First-principles data

r²SCAN run on Ta3Fe4AlSb2 in P3m1, (10-13) surface, no spin (remark: may be polar) finished: surface energy γ = 2.5 J/m^2
r²SCAN run on CeSc2In9(BO3)12 in P312, trigonal finished: modulus of elasticity in shear = 72 GPa, elastic modulus = 188 GPa